DFT results

Q: What does PBEsol give for CsKH2 in R-3m?
A: The calculated widest gap near the Fermi level is 2.281 eV and the calculated gap between filled and empty levels is 2.281 eV.

Q: What does revPBE give for cubic ordered CsBr$_{0.75}$Cl$_{0.25}$ in Im$\bar{3}$m?
A: The electron effective mass is 0.32 m_e.

Q: What does PBEsol give for a (001)-oriented surface of orthorhombic PtSi in Pnma (5.9 Å thick layer)?
A: The work function is 4.76 eV.
Experimentally, PtSi (Pnma) has a work function of 4.97 eV.

Task: estimate the PBE result for Sn substituting for In in InB3P2Sb2 in R3m (1 in 4).
Answer: lattice constant a 3.703 Å, lattice constant c 37.42 Å, mean distance from the doped site to its 3 nearest neighbours 2.458 Å and change in volume per atom 0.203 %

Q: What does r²SCAN give for a (0001)-oriented surface of β-Si$_3$N$_4$ in P6$_3$/m (4.4 Å thick layer) (remark: doubtful: it includes the strain energy of another functional's geometry)?
A: The surface energy is 3.19 J/m2.
Experiment gives Si3N4 (phase not stated) a mean surface energy of 1.8 J/m² (powder, clean, not oxidised).

Task: estimate the LDA result for NbMoCr2N2 in P4mm.
Answer: density of states within about 0.2 eV of the Fermi level 0.433 states/eV per atom

Q: What does LDA give for a (11$\bar{2}$0)-oriented surface of trigonal Cd$_2$HgSeTe$_2$ in P3m1 (6.7 Å thick layer) (remark: doubtful: it includes the strain energy of another functional's geometry)?
A: The surface energy is 0.34 J/m2.

Q: What does PBE give for orthorhombic Zr$_2$AlP in Pmn2$_1$?
A: The formation energy is -0.92 eV/atom.

Q: What does PBE+D3(BJ) give for the point defect Sb$_{\mathrm{Te}}$ in trigonal PtSTe in P$\bar{3}$m1 (1-in-8 replacement)?
A: The substitution energy is 0.03 eV.

Q: What does revPBE give for the (10-10) surface of La2Pd4CdPb in P-3m1 (4.0 Å film)?
A: The density of states within about 0.2 eV of the Fermi level is 0.711 states/eV per atom.

Q: What does LDA give for the point defect F$_{\mathrm{i}}^{0}$ in B1 PbSe (32-atom supercell, Pb-rich conditions)?
A: The formation energy is -2.07 eV.

Task: estimate the r²SCAN result for the point defect Cd$_{\mathrm{In}}$ (site 3 of 4) in monoclinic ordered In$_{0.8}$Ga$_{0.2}$Sb in Cm (1-in-12 replacement) (remark: doubtful: it includes the strain energy of another functional's geometry).
Answer: substitution energy 0.67 eV

Q: What does MACE-MPA-0 (machine-learned potential) give for hexagonal LaAgCu in P$\bar{6}$m2?
A: The formation energy is -0.24 eV/atom.

Q: What does PBE give for NiFe in C2/m?
A: The lattice constant a is 8.332 Å, the lattice constant b is 2.518 Å, the lattice constant c is 4.393 Å, the density is 8.383 g/cm³, the mean distance to the nearest neighbour is 2.460 Å and the β of the conventional cell is 100.1 °.
In the lab, NiFe (tetrataenite, P4/mmm) shows a density of 8.275 g/cm³ (calculated from cell).

Q: What does PBEsol give for the point defect Vac$_{\mathrm{Zn}}^{0}$ (site 2 of 2) in trigonal MgCd$_3$Zn$_2$Te$_6$ in P3m1 (36-atom supercell, referenced to the pure elements)?
A: The formation energy is 2.38 eV.

Task: estimate the PBE result for the point defect H$_{\mathrm{i}}^{0}$ in monoclinic ordered TiSi$_{0.875}$Ge$_{0.125}$ in C2/m (32-atom supercell).
Answer: density of states within about 0.4 eV of the Fermi level 0.570 states/eV per atom